Computed values

Calculations on Li$_4$FeRhO$_6$ (C2, #5) with r2SCAN+U yield a closest Rh–O contact distance of 1.97 Å, a closest Fe–O contact distance of 1.98 Å and a closest Li–O contact distance of 2.04 Å.
With DFT-r2SCAN, we obtain for MgScInS$_4$ (Imma, #74) a V$_{zz}$(Mg) of 0.50 ×10²¹ V/m², a Mg quadrupolar asymmetry parameter η$_Q$ of 0.01, a Mg quadrupolar coupling magnitude of 2.41 MHz, a position of the highest-frequency peak in the magnesium NQR spectrum of 0.723 MHz, a V$_{zz}$(Sc) of -0.79 ×10²¹ V/m² and a Sc quadrupolar asymmetry parameter η$_Q$ of 0.51.
Calculations on La$_2$CuZn$_{16}$ (R3m, #160) with DFT-r2SCAN yield a cell volume per atom of 16.1 Å³ per atom.
With r2SCAN+rVV10, we obtain for KPuGeSe4 (P21) a saturation magnetization of 0.29 T.